First-principles data

With RPBE on r2SCAN geometries, we obtain for one impact of a neutral 50 eV Ar atom on freestanding monolayer h-BN (incident along the normal, aimed at a point 0.1 Å from the highest B atom, on a line that passes 0.10 Å from B at the top and 1.38 Å from N at the top, slab at 0 K) (remark: not checked against measurements; one trajectory, not a mean) a residual energy change ΔE (relaxed slab and departed species at rest minus unperturbed slab and free projectile) of 15.57 eV. With LAK on r2SCAN geometries, we obtain for a Ga atom (bonded to 5 O; to 6 O without the defect; 3.94 Å from the defect) at an O vacancy (charge +2; the missing O was bonded to 1 In and 2 Ga; nearest metals Ga at 2.1 Å, Ga at 2.2 Å, In at 2.9 Å, In at 3.3 Å and Ga at 3.4 Å) in amorphous In-Ga oxide (In:Ga = 1:2) (remark: such values missed their lab check; a learned potential made the glass) a ⁷¹Ga quadrupolar coupling constant C_Q of -18.3 MHz. With PBEsol ΔSCF on r2SCAN+rVV10 geometries, we obtain for a Zr atom (bonded to 4 Cl, and to 5 Cu of the surface) of intact adsorbed ZrCl4 on clean Cu(100) (adsorbed at an areal density of 0.99/nm²) (remark: not checked against measurements; less sure for a transition metal in a compound) a XPS chemical shift of Zr 3d5/2 vs. Zr bonded to 4 Cl in ZrCl₄(g) (adsorbate-free surface work function added) of -3.91 eV. Calculations on Sr substituting for Si in zinc-blende GeSi with DFT-HSE06 (remark: not converged with the cell's size; a charge may not be stable; unreliable, as a larger cell changes the relaxation energy greatly) yield a lattice reorganization energy λ (h⁺ capture, initial q = -1) of 0.25 eV.